Computed values

crystal  case  method  remark  result
bare Ru(0001)  reaction [C6H13S]* + HfCp(NMe2)3 → NMe2* + [C6H13S]Hf(C5H5)(NMe2)2 (HfCp(NMe2)3 = (cyclopentadienyl)tris(dimethylamido)hafnium) at a full inhibitor layer of hexanethiol (bound by HexSH → C6H13S* + ½ H2; 5.7 per nm²), 1.57 nm² cell  rev-vdW-DF2//r2SCAN+rVV10  not checked against measurements; from a constrained structure, not a true saddle  saddle-point energy relative to the isolated reactants 9.55 eV; reaction barrier from the adsorbed state 9.96 eV
low-cristobalite SiO₂(101) carrying 4.9 single (non-geminal) silanols per nm²  reaction O-[C3H9Si]* + MoO2Cl2 → O-MoOCl2(O[C3H9Si])* at a full inhibitor layer of (dimethylamino)trimethylsilane (bound by SiMe3(NMe2) + H* → SiC3H9* + C2H7N; 2.5 per nm²), less one molecule per cell,, 1.63 nm² supercell  optB88-vdW//r2SCAN+rVV10  not checked against measurements  saddle-point energy relative to the isolated reactants 1.38 eV; reaction barrier from the adsorbed state 2.19 eV; reaction energy from the separated reactants to the adsorbed products -0.58 eV